Relaxed structures from a DFT study of these cases:
- an O vacancy with added F near the interface of SiO2 on Si(001) (model 3)
- an O vacancy near the interface of SiO2 on Si(001) (model 3)

They can include metastable forms and reference structures, such as a clean host or a free molecule. Learned potentials proposed many of the starting structures, and made any amorphous part.

A periodic cell (FH6O68Si133, charge +1), relaxed in r2SCAN:
208
Lattice="10.8886 0 0 0 10.8886 0 0.5359 0.1607 30.0152" pbc="T T T"
O 2.81 8.193 0.144
O 8.323 2.702 0.242
Si 4.388 4.106 0.631
Si 1.658 7.101 0.603
Si 3.928 9.317 0.614
Si 1.271 1.292 0.717
Si 9.132 9.091 0.725
Si 7.246 1.567 0.771
Si 9.436 3.769 0.834
Si 7.441 7.371 0.754
Si 2.806 5.407 1.843
Si 5.567 8.202 1.933
Si 2.817 0.029 1.959
Si 5.663 2.765 2.05
Si 8.311 5.513 1.956
Si 0.079 8.201 1.957
Si 8.291 10.835 2.083
Si 10.924 2.614 2.187
Si 4.214 1.378 3.319
Si 1.477 4.087 3.32
Si 4.204 6.755 3.253
Si 1.441 9.561 3.334
Si 6.969 4.157 3.391
Si 9.7 6.784 3.365
Si 6.829 9.558 3.397
Si 9.616 1.252 3.513
Si 2.83 8.143 4.624
Si 2.839 2.729 4.681
Si 8.271 2.721 4.749
Si 0.142 5.425 4.729
Si 5.532 5.453 4.711
Si 8.261 8.154 4.679
Si 5.514 0.028 4.755
Si 0.127 10.831 4.81
Si 4.151 9.505 6.05
Si 1.485 1.366 6.076
Si 6.895 1.375 6.106
Si 4.187 4.074 6.073
Si 9.657 4.062 6.084
Si 1.495 6.807 6.057
Si 6.895 6.812 6.06
Si 9.61 9.478 6.102
Si 11.005 2.7 7.447
Si 2.838 5.447 7.433
Si 8.245 5.417 7.396
Si 10.987 8.124 7.434
Si 5.532 8.173 7.425
Si 2.813 10.87 7.424
Si 8.262 10.874 7.447
Si 5.529 2.713 7.455
Si 4.177 1.325 8.795
Si 9.632 1.342 8.812
Si 1.478 4.069 8.784
Si 6.904 4.071 8.797
Si 4.195 6.806 8.81
Si 9.592 6.763 8.757
Si 1.445 9.516 8.783
Si 6.881 9.527 8.808
Si 2.849 2.711 10.142
Si 10.934 5.392 10.089
Si 8.236 8.12 10.125
Si 8.243 2.692 10.163
Si 5.564 5.437 10.165
Si 2.814 8.179 10.151
Si 5.518 10.875 10.19
Si 10.988 10.857 10.167
Si 1.379 6.784 11.389
Si 1.504 1.341 11.488
Si 9.618 4.046 11.506
Si 4.212 4.072 11.519
Si 9.572 9.482 11.475
Si 6.861 1.366 11.558
Si 6.92 6.771 11.561
Si 4.181 9.503 11.576
Si 2.717 5.425 12.704
Si 10.977 2.648 12.809
Si 10.925 8.097 12.794
Si 8.168 10.779 12.844
Si 8.317 5.424 12.919
Si 5.534 8.094 12.939
Si 2.866 10.943 12.921
Si 5.565 2.775 12.99
Si 1.397 9.498 14.046
Si 9.605 1.224 14.082
Si 1.444 4.05 14.107
Si 3.97 6.777 14.131
Si 9.654 6.779 14.295
Si 6.849 9.471 14.341
Si 4.24 1.409 14.377
Si 7.081 4.043 14.383
Si 2.724 8.26 15.438
Si 10.947 10.754 15.413
Si 3.053 3.083 15.549
Si 8.47 2.576 15.579
Si 11.088 5.409 15.558
Si 8.285 8.122 15.67
Si 5.599 10.923 15.771
Si 4.038 5.196 15.891
O 1.146 0.873 16.129
Si 6.234 5.272 16.237
Si 10.196 3.634 16.768
Si 1.758 6.66 16.82
Si 4.053 9.527 16.873
Si 9.51 9.656 16.913
Si 7.398 1.064 17.037
O 2.47 2.753 17.09
O 3.098 5.752 17.138
Si 0.983 2.065 17.219
Si 7.154 7.037 17.474
O 8.447 10.78 17.469
F 6.059 3.928 17.636
H 3.167 10.361 17.739
H 9.78 4.02 18.126
O 10.108 8.907 18.241
O 1.226 7.178 18.26
Si 5.439 8.423 18.383
O 7.139 1.853 18.48
O 0.55 1.321 18.593
Si 6.78 3.315 19.006
Si 10.813 7.686 19.051
O 6.023 9.774 19.149
O 9.814 6.409 19.201
O 7.924 4.397 19.299
Si 8.252 6.021 19.376
O 4.798 7.479 19.559
O 5.637 3.313 20.096
Si 11.006 1.318 20.153
O 9.399 1.186 20.425
O 0.4 8.236 20.485
O 4.772 0.859 20.556
Si 5.713 10.431 20.609
O 0.609 2.727 20.733
O 0.8 10.89 20.828
O 7.843 6.452 20.88
O 3.206 2.933 20.974
Si 4.703 2.392 21.077
Si 4.598 7.724 21.158
O 7.112 10.899 21.237
O 1.647 5.044 21.386
Si 11.054 9.524 21.438
Si 8.664 0.247 21.547
O 3.078 7.347 21.531
O 4.954 9.281 21.47
Si 1.78 3.425 21.587
O 9.444 9.718 21.56
O 5.559 6.761 22.016
Si 2.369 6.138 22.338
Si 7.039 6.185 22.272
O 5.319 2.551 22.559
O 7.009 4.598 22.621
O 0.819 9.25 22.877
O 8.782 0.935 22.994
O 1.546 2.921 23.094
O 3.506 5.283 23.111
O 1.371 6.744 23.44
Si 6.231 3.486 23.527
O 7.672 7.008 23.499
H 1.984 3.336 23.846
Si 0.682 8.093 24.002
O 10.033 7.748 24.252
Si 8.127 1.182 24.448
O 7.221 2.522 24.352
O 5.322 4.266 24.611
Si 3.947 5.105 24.648
Si 8.62 7.235 24.789
O 7.24 10.773 24.888
O 2.746 4.228 25.302
O 4.129 6.545 25.337
O 1.354 8.593 25.361
O 9.345 1.447 25.472
O 8.76 5.811 25.556
O 5.501 8.808 25.706
O 8.036 8.385 25.772
Si 6.93 9.56 25.935
H 2.845 10.582 25.859
O 0.769 2.688 26.135
Si 4.603 7.652 26.425
Si 2.182 9.427 26.473
Si 10.173 2.219 26.62
Si 2.038 3.568 26.602
O 9.372 3.584 26.993
Si 8.985 5.162 27.025
O 3.307 8.391 27.055
O 3.124 2.613 27.312
O 5.281 4.166 27.411
O 6.936 10.214 27.418
O 5.454 6.841 27.548
O 1.634 4.774 27.586
O 1.163 9.953 27.615
O 5.376 1.456 27.732
O 10.185 6.011 27.732
O 10.364 1.153 27.831
O 7.615 5.317 27.856
Si 4.566 2.825 28.004
Si 6.033 5.436 28.114
Si 6.146 0.241 28.49
Si 0.592 5.512 28.572
Si 11.029 10.756 28.578
O 9.915 9.724 29.163
O 1.389 6.72 29.286
H 7.686 7.296 29.337
O 5.092 10.191 29.29
O 7.205 0.931 29.487
O 4.4 3.113 29.59
O 10.94 4.428 29.634
H 2.332 2.382 29.728
O 5.76 5.348 29.716
O 0.902 0.357 29.913

A periodic cell (FH6O68Si133, net moment 1 μB), relaxed in r2SCAN:
208
Lattice="10.8886 0 0 0 10.8886 0 0.5359 0.1607 30.0152" pbc="T T T"
O 2.8 8.194 0.144
O 8.309 2.706 0.238
Si 4.385 4.108 0.636
Si 1.647 7.103 0.603
Si 3.92 9.316 0.619
Si 1.273 1.286 0.715
Si 9.126 9.097 0.738
Si 7.237 1.566 0.77
Si 9.424 3.773 0.829
Si 7.438 7.376 0.759
Si 2.803 5.411 1.844
Si 5.564 8.208 1.934
Si 2.82 0.034 1.963
Si 8.31 5.518 1.959
Si 0.077 8.207 1.963
Si 5.663 2.771 2.054
Si 8.286 10.843 2.089
Si 10.92 2.617 2.174
Si 4.214 1.384 3.324
Si 1.473 4.087 3.317
Si 4.206 6.762 3.254
Si 1.443 9.568 3.339
Si 6.971 4.165 3.393
Si 9.7 6.789 3.37
Si 6.826 9.564 3.401
Si 9.616 1.263 3.513
Si 2.837 8.151 4.629
Si 2.84 2.737 4.684
Si 0.146 5.431 4.731
Si 5.541 5.468 4.714
Si 8.263 8.164 4.682
Si 5.517 0.038 4.759
Si 8.277 2.734 4.752
Si 0.13 10.844 4.81
Si 1.488 1.374 6.084
Si 6.899 1.389 6.104
Si 4.192 4.092 6.065
Si 9.664 4.072 6.091
Si 1.502 6.814 6.058
Si 6.91 6.822 6.073
Si 4.158 9.514 6.056
Si 9.614 9.491 6.101
Si 5.538 2.741 7.444
Si 8.274 5.436 7.415
Si 2.846 5.455 7.435
Si 10.998 8.139 7.428
Si 5.542 8.183 7.43
Si 2.82 10.88 7.432
Si 8.268 10.893 7.443
Si 11.012 2.713 7.456
Si 4.183 1.361 8.778
Si 9.634 1.355 8.817
Si 1.491 4.079 8.793
Si 6.915 4.09 8.796
Si 4.201 6.816 8.813
Si 9.638 6.778 8.78
Si 1.452 9.519 8.79
Si 6.895 9.545 8.804
Si 11 5.42 10.133
Si 8.263 8.143 10.116
Si 2.854 2.722 10.154
Si 8.257 2.722 10.168
Si 5.574 5.453 10.165
Si 2.821 8.181 10.161
Si 5.527 10.92 10.155
Si 10.994 10.868 10.168
Si 1.496 1.351 11.498
Si 6.863 1.388 11.543
Si 4.221 4.084 11.521
Si 9.641 4.081 11.507
Si 1.474 6.766 11.487
Si 6.933 6.811 11.533
Si 9.6 9.486 11.485
Si 4.175 9.567 11.52
Si 10.999 2.688 12.817
Si 10.946 8.085 12.817
Si 5.532 8.182 12.842
Si 8.183 10.815 12.815
Si 2.864 5.437 12.858
Si 8.312 5.45 12.895
Si 2.841 10.927 12.921
Si 5.557 2.781 12.974
Si 9.586 1.276 14.063
Si 1.432 9.439 14.101
Si 1.492 4.039 14.168
Si 7 4.138 14.333
Si 4.247 6.796 14.257
Si 9.643 6.787 14.316
Si 6.855 9.499 14.272
Si 4.21 1.398 14.356
Si 10.9 10.741 15.385
Si 8.393 2.655 15.527
Si 2.804 8.184 15.494
Si 11.085 5.397 15.572
Si 2.982 2.95 15.662
Si 5.926 5.784 15.674
Si 8.258 8.181 15.653
Si 5.573 10.906 15.695
O 1.08 0.877 16.1
Si 3.958 4.919 16.251
Si 10.122 3.642 16.771
Si 7.29 1.136 16.93
Si 1.746 6.616 16.87
Si 4.002 9.606 16.889
Si 9.421 9.74 16.905
Si 0.851 2.018 17.23
O 2.365 2.639 17.197
Si 6.977 7.115 17.335
O 3.004 5.659 17.374
O 8.364 10.889 17.438
H 3.101 10.511 17.659
H 9.723 4.021 18.138
F 5.259 4.015 18.189
O 1.09 7.235 18.221
O 6.838 1.971 18.273
O 9.991 8.993 18.256
Si 5.382 8.514 18.391
O 0.365 1.23 18.56
Si 6.474 3.359 18.985
O 7.677 4.431 19.035
O 9.619 6.437 19.03
Si 10.646 7.7 18.991
Si 8.049 6.024 19.213
O 5.969 9.82 19.232
O 4.771 7.51 19.549
Si 10.948 1.254 20.143
O 5.879 3.094 20.435
O 9.354 1.191 20.494
O 11.087 8.159 20.477
O 0.685 2.628 20.684
Si 5.665 10.396 20.721
O 4.668 0.779 20.785
O 7.756 6.337 20.792
O 0.728 10.802 20.78
O 3.281 2.971 21.016
Si 4.576 7.666 21.154
Si 4.725 2.324 21.267
O 7.06 10.903 21.333
O 1.613 4.981 21.401
Si 10.962 9.463 21.424
O 3.046 7.288 21.513
Si 8.612 0.269 21.617
Si 1.805 3.364 21.573
O 4.963 9.193 21.559
O 9.377 9.732 21.658
O 5.515 6.659 21.99
Si 7.011 6.106 22.218
Si 2.338 6.087 22.332
O 6.987 4.543 22.667
O 5.207 2.509 22.803
O 0.797 9.186 22.833
O 8.735 0.992 23.049
O 1.55 2.838 23.075
O 3.477 5.254 23.127
O 1.339 6.697 23.438
O 7.683 6.968 23.411
Si 6.202 3.491 23.633
H 1.992 3.252 23.824
Si 0.662 8.058 23.981
O 10.013 7.734 24.26
Si 8.092 1.201 24.51
O 7.203 2.555 24.484
O 5.333 4.36 24.686
Si 3.915 5.121 24.667
Si 8.582 7.212 24.733
O 7.197 10.783 24.911
O 2.737 4.206 25.315
O 4.035 6.575 25.346
O 1.347 8.581 25.328
O 9.323 1.417 25.533
O 8.72 5.801 25.53
O 7.97 8.36 25.707
O 5.447 8.818 25.721
H 2.81 10.584 25.841
Si 6.889 9.549 25.929
O 0.75 2.685 26.159
Si 4.547 7.661 26.435
Si 2.143 9.43 26.452
Si 2.026 3.562 26.617
Si 10.153 2.225 26.653
O 9.348 3.596 26.995
Si 8.962 5.175 27.005
O 3.261 8.411 27.075
O 3.11 2.608 27.334
O 5.275 4.151 27.425
O 6.925 10.187 27.422
O 5.405 6.831 27.541
O 1.625 4.778 27.591
O 1.104 9.964 27.573
O 5.367 1.444 27.734
O 10.174 6.021 27.7
O 7.595 5.344 27.842
O 10.352 1.187 27.887
Si 4.558 2.813 28.016
Si 6.013 5.438 28.11
Si 6.141 0.228 28.491
Si 0.571 5.522 28.561
Si 11.015 10.761 28.586
O 9.902 9.733 29.174
O 1.366 6.727 29.286
H 7.687 7.303 29.34
O 5.083 10.185 29.291
O 7.199 0.924 29.485
O 4.401 3.103 29.603
O 10.906 4.439 29.614
H 2.323 2.376 29.721
O 5.75 5.351 29.713
O 0.932 0.328 29.907

A periodic cell (FH6O68Si133, net moment 1 μB), relaxed in r2SCAN:
208
Lattice="10.8886 0 0 0 10.8886 0 0.5359 0.1607 30.0152" pbc="T T T"
O 2.816 8.188 0.157
O 8.324 2.699 0.254
Si 4.403 4.105 0.649
Si 1.662 7.098 0.621
Si 3.936 9.31 0.638
Si 1.292 1.287 0.732
Si 7.253 1.559 0.787
Si 9.437 3.77 0.845
Si 7.457 7.375 0.785
Si 9.145 9.095 0.763
Si 2.823 5.408 1.864
Si 2.835 0.031 1.982
Si 8.33 5.515 1.983
Si 0.097 8.204 1.986
Si 5.581 8.207 1.958
Si 5.68 2.769 2.071
Si 8.303 10.842 2.113
Si 0.048 2.616 2.191
Si 4.231 1.383 3.344
Si 1.493 4.084 3.339
Si 4.226 6.76 3.279
Si 6.988 4.162 3.416
Si 9.72 6.787 3.395
Si 1.462 9.566 3.363
Si 6.844 9.563 3.426
Si 9.634 1.264 3.536
Si 2.86 2.735 4.709
Si 5.563 5.468 4.739
Si 2.857 8.151 4.652
Si 8.284 8.164 4.706
Si 5.535 0.039 4.781
Si 8.296 2.736 4.776
Si 0.168 5.43 4.754
Si 0.149 10.844 4.833
Si 1.507 1.373 6.109
Si 6.919 1.39 6.127
Si 4.214 4.092 6.092
Si 9.686 4.072 6.117
Si 1.525 6.812 6.083
Si 6.935 6.822 6.101
Si 4.178 9.515 6.08
Si 9.634 9.492 6.128
Si 8.303 5.44 7.443
Si 0.133 8.14 7.45
Si 0.143 2.714 7.48
Si 5.565 2.744 7.468
Si 2.868 5.455 7.46
Si 5.563 8.185 7.453
Si 2.842 10.88 7.455
Si 8.289 10.896 7.465
Si 4.204 1.367 8.799
Si 9.654 1.358 8.842
Si 1.511 4.081 8.82
Si 6.947 4.091 8.822
Si 4.222 6.818 8.836
Si 9.671 6.781 8.811
Si 1.474 9.519 8.812
Si 6.915 9.549 8.825
Si 8.291 8.15 10.124
Si 2.875 2.724 10.171
Si 8.289 2.729 10.192
Si 11.032 5.421 10.163
Si 5.599 5.453 10.176
Si 2.841 8.181 10.178
Si 5.547 10.928 10.165
Si 11.015 10.869 10.18
Si 1.518 1.349 11.511
Si 4.248 4.085 11.536
Si 9.677 4.084 11.542
Si 1.505 6.771 11.526
Si 6.967 6.808 11.536
Si 9.623 9.491 11.499
Si 4.186 9.582 11.528
Si 6.88 1.397 11.551
Si 11.049 2.696 12.838
Si 10.96 8.09 12.824
Si 5.581 8.213 12.806
Si 8.217 10.839 12.799
Si 2.91 5.441 12.879
Si 8.333 5.454 12.904
Si 2.846 10.919 12.931
Si 5.564 2.776 12.974
Si 9.606 1.299 14.061
Si 1.427 9.442 14.121
Si 1.548 4.049 14.2
Si 4.27 6.889 14.203
Si 6.886 9.521 14.242
Si 6.998 4.141 14.324
Si 9.664 6.791 14.322
Si 4.21 1.397 14.354
Si 10.89 10.756 15.377
Si 8.4 2.669 15.515
Si 2.811 8.188 15.503
Si 11.099 5.388 15.572
Si 5.842 5.784 15.618
Si 8.272 8.203 15.624
Si 3.006 2.922 15.704
Si 5.577 10.891 15.655
O 1.067 0.895 16.105
Si 4.135 4.709 16.603
Si 10.115 3.654 16.783
Si 7.272 1.134 16.875
Si 1.77 6.585 16.862
Si 3.996 9.635 16.883
Si 9.41 9.765 16.896
Si 0.83 2.021 17.244
O 2.357 2.617 17.24
Si 6.919 7.163 17.254
O 3.03 5.62 17.38
O 8.345 10.911 17.445
H 3.094 10.567 17.618
F 5.021 3.995 18.115
H 9.704 4.034 18.149
O 6.703 1.997 18.184
O 1.081 7.193 18.208
O 10 8.999 18.23
Si 5.366 8.542 18.38
O 11.216 1.235 18.569
Si 6.38 3.366 18.915
O 7.516 4.482 18.883
Si 10.626 7.683 18.949
O 9.559 6.446 18.961
Si 7.979 6.064 19.125
O 5.989 9.816 19.242
O 4.772 7.513 19.532
Si 10.898 1.236 20.148
O 5.737 3.172 20.343
O 11.053 8.123 20.447
O 9.301 1.163 20.489
O 4.661 0.794 20.727
O 0.613 2.608 20.723
O 7.704 6.307 20.718
Si 5.643 10.398 20.718
O 0.679 10.777 20.763
O 3.203 2.933 21.034
Si 4.555 7.668 21.138
Si 4.668 2.328 21.237
O 1.573 4.964 21.424
Si 10.922 9.427 21.396
O 7.019 10.899 21.378
O 3.033 7.252 21.482
O 4.899 9.207 21.537
Si 8.585 0.232 21.625
Si 1.737 3.346 21.606
O 9.333 9.686 21.624
O 5.516 6.691 21.986
Si 7.005 6.104 22.177
Si 2.329 6.071 22.335
O 6.966 4.537 22.613
O 5.217 2.504 22.744
O 0.769 9.162 22.799
O 8.76 0.934 23.06
O 1.493 2.835 23.112
O 3.475 5.237 23.117
O 7.723 6.938 23.362
O 1.356 6.7 23.45
Si 6.203 3.481 23.594
H 1.939 3.254 23.857
Si 0.662 8.061 23.976
O 10.02 7.725 24.27
O 7.214 2.543 24.425
Si 8.1 1.188 24.508
O 5.332 4.331 24.658
Si 3.919 5.106 24.659
Si 8.581 7.197 24.715
O 7.189 10.787 24.924
O 2.74 4.201 25.318
O 4.06 6.56 25.33
O 1.355 8.623 25.3
O 9.324 1.428 25.532
O 8.717 5.793 25.525
O 7.946 8.347 25.669
O 5.434 8.822 25.733
Si 6.882 9.544 25.934
H 2.843 10.584 25.881
O 0.76 2.683 26.175
Si 4.545 7.647 26.435
Si 2.148 9.43 26.459
Si 2.039 3.558 26.632
Si 10.158 2.224 26.661
O 9.352 3.596 26.995
Si 8.973 5.177 27.006
O 3.243 8.376 27.067
O 3.131 2.606 27.338
O 5.301 4.141 27.424
O 6.936 10.172 27.43
O 5.406 6.821 27.539
O 1.642 4.776 27.604
O 1.101 9.955 27.574
O 5.384 1.433 27.745
O 10.195 6.017 27.689
O 7.609 5.356 27.844
O 10.351 1.177 27.886
Si 4.58 2.807 28.025
Si 6.025 5.433 28.116
Si 6.158 0.217 28.506
Si 0.582 5.521 28.572
Si 11.025 10.76 28.596
O 9.919 9.734 29.197
O 1.376 6.721 29.303
O 5.1 10.175 29.305
H 7.706 7.3 29.366
O 7.218 0.915 29.496
O 4.424 3.102 29.609
O 10.904 4.437 29.616
O 5.763 5.348 29.717
H 2.35 2.387 29.751
O 0.958 0.341 29.899

A periodic cell (FH6O68Si133, charge -1), relaxed in r2SCAN:
208
Lattice="10.8886 0 0 0 10.8886 0 0.5359 0.1607 30.0152" pbc="T T T"
O 2.794 8.196 0.142
O 8.304 2.706 0.241
Si 4.379 4.106 0.644
Si 1.643 7.104 0.61
Si 3.914 9.317 0.623
Si 1.267 1.288 0.723
Si 9.122 9.095 0.742
Si 7.231 1.568 0.779
Si 9.417 3.772 0.841
Si 7.432 7.376 0.763
Si 2.794 5.409 1.846
Si 5.556 8.208 1.937
Si 2.812 0.034 1.969
Si 8.302 5.517 1.965
Si 0.071 8.205 1.969
Si 5.655 2.77 2.062
Si 8.279 10.841 2.092
Si 10.911 2.614 2.183
Si 4.206 1.383 3.331
Si 1.465 4.087 3.322
Si 4.195 6.761 3.256
Si 1.435 9.567 3.346
Si 6.962 4.165 3.401
Si 9.691 6.788 3.376
Si 6.817 9.563 3.405
Si 9.606 1.259 3.52
Si 2.827 8.148 4.636
Si 2.83 2.736 4.691
Si 0.136 5.43 4.737
Si 5.527 5.467 4.717
Si 8.252 8.163 4.689
Si 5.508 0.035 4.766
Si 8.266 2.73 4.761
Si 0.12 10.841 4.817
Si 1.478 1.373 6.088
Si 6.889 1.385 6.114
Si 4.183 4.089 6.072
Si 9.653 4.069 6.096
Si 1.492 6.812 6.066
Si 6.893 6.821 6.074
Si 4.148 9.511 6.062
Si 9.603 9.488 6.109
Si 8.25 5.431 7.408
Si 2.837 5.454 7.44
Si 10.983 8.135 7.437
Si 5.531 8.183 7.439
Si 2.809 10.877 7.434
Si 5.526 2.735 7.452
Si 11.002 2.712 7.461
Si 8.257 10.887 7.454
Si 4.174 1.349 8.787
Si 9.625 1.352 8.824
Si 1.483 4.078 8.797
Si 6.902 4.087 8.802
Si 4.191 6.813 8.822
Si 9.605 6.773 8.774
Si 1.442 9.519 8.794
Si 6.883 9.542 8.82
Si 10.97 5.417 10.115
Si 8.243 8.129 10.131
Si 2.847 2.718 10.156
Si 8.243 2.717 10.173
Si 5.565 5.451 10.174
Si 2.812 8.185 10.162
Si 5.512 10.911 10.174
Si 10.984 10.865 10.175
Si 1.437 6.768 11.447
Si 1.493 1.346 11.499
Si 4.203 4.086 11.521
Si 9.634 4.073 11.506
Si 4.175 9.546 11.541
Si 9.583 9.483 11.488
Si 6.85 1.391 11.556
Si 6.919 6.799 11.558
Si 10.986 2.675 12.815
Si 2.803 5.442 12.798
Si 10.94 8.089 12.814
Si 8.157 10.795 12.822
Si 8.316 5.44 12.9
Si 5.489 8.123 12.896
Si 2.849 10.931 12.92
Si 5.56 2.799 12.988
Si 9.583 1.245 14.061
Si 1.482 4.035 14.143
Si 1.43 9.45 14.091
Si 4.158 6.711 14.289
Si 9.643 6.784 14.317
Si 6.838 9.475 14.289
Si 4.215 1.408 14.365
Si 7.027 4.139 14.361
Si 10.909 10.736 15.388
Si 8.408 2.633 15.519
Si 2.784 8.197 15.476
Si 3.02 3.008 15.639
Si 11.099 5.404 15.562
Si 6.022 5.799 15.694
Si 8.26 8.167 15.663
Si 5.579 10.912 15.705
O 1.091 0.873 16.102
Si 3.952 5.049 16.104
Si 10.132 3.643 16.748
Si 7.317 1.127 16.942
Si 1.765 6.625 16.864
Si 4.024 9.577 16.877
Si 9.435 9.722 16.902
Si 0.881 2.038 17.207
O 2.387 2.673 17.164
O 3.038 5.687 17.347
Si 7.046 7.074 17.375
O 8.382 10.87 17.453
H 3.146 10.454 17.708
H 9.721 4.015 18.114
F 5.363 4.037 18.167
O 1.12 7.226 18.235
O 6.903 1.966 18.3
O 10.01 8.977 18.259
Si 5.418 8.476 18.371
O 0.417 1.263 18.562
Si 6.529 3.361 18.996
Si 10.681 7.696 19
O 7.742 4.417 19.132
O 9.676 6.421 19.094
O 5.977 9.8 19.219
Si 8.101 6.02 19.266
O 4.783 7.499 19.548
Si 10.969 1.271 20.132
O 5.883 3.086 20.43
O 9.372 1.195 20.479
O 11.131 8.179 20.482
O 0.679 2.644 20.707
Si 5.681 10.384 20.7
O 4.679 0.765 20.78
O 0.748 10.825 20.789
O 7.814 6.345 20.853
O 3.285 2.955 21.023
Si 4.596 7.661 21.146
Si 4.736 2.312 21.254
O 7.076 10.902 21.31
O 1.634 4.987 21.398
Si 10.985 9.481 21.422
O 3.065 7.299 21.524
Si 8.625 0.273 21.596
Si 1.816 3.369 21.577
O 4.995 9.183 21.559
O 9.398 9.741 21.653
O 5.524 6.641 21.985
Si 7.02 6.104 22.239
Si 2.351 6.097 22.329
O 6.995 4.538 22.689
O 5.214 2.497 22.797
O 0.803 9.203 22.844
O 8.733 0.997 23.034
O 1.56 2.859 23.087
O 3.481 5.259 23.135
O 1.343 6.703 23.431
O 7.646 6.969 23.459
Si 6.2 3.478 23.633
H 2.009 3.277 23.828
Si 0.658 8.06 23.974
O 10.006 7.73 24.242
Si 8.099 1.196 24.498
O 7.198 2.541 24.491
O 5.326 4.338 24.692
Si 3.92 5.12 24.671
Si 8.584 7.213 24.749
O 7.218 10.771 24.91
O 2.734 4.221 25.327
O 4.054 6.573 25.349
O 1.329 8.565 25.338
O 9.334 1.419 25.518
O 8.736 5.8 25.541
O 7.992 8.36 25.738
O 5.464 8.815 25.728
H 2.796 10.574 25.824
Si 6.905 9.548 25.939
O 0.751 2.688 26.162
Si 4.557 7.661 26.438
Si 2.136 9.421 26.447
Si 10.154 2.221 26.649
Si 2.025 3.565 26.622
O 9.347 3.589 26.999
Si 8.964 5.169 27.014
O 3.266 8.412 27.066
O 3.11 2.607 27.333
O 5.271 4.154 27.428
O 6.928 10.195 27.428
O 1.623 4.774 27.604
O 5.407 6.833 27.551
O 1.107 9.96 27.575
O 5.363 1.444 27.735
O 10.172 6.014 27.714
O 7.593 5.338 27.843
O 10.349 1.177 27.877
Si 4.557 2.814 28.02
Si 6.012 5.436 28.118
Si 6.137 0.231 28.496
Si 0.57 5.519 28.576
Si 11.015 10.757 28.587
O 9.903 9.729 29.174
O 1.363 6.729 29.289
H 7.683 7.303 29.343
O 5.078 10.185 29.29
O 7.192 0.93 29.488
O 4.398 3.103 29.604
O 10.906 4.435 29.627
H 2.317 2.381 29.732
O 5.749 5.347 29.719
O 0.931 0.333 29.902
